r2SCAN, against HSE06's band edges gives a Hᵢ center in α-alane (AlH₃) an interstitial hydrogen's acceptor level above the valence-band top of 3.44 eV.

B3LYP-D3(BJ) gives tetrakis(dimethylamino)titanium (TDMAT) at a process temperature of 250 °C a reaction energy on oxide of -1.09 eV.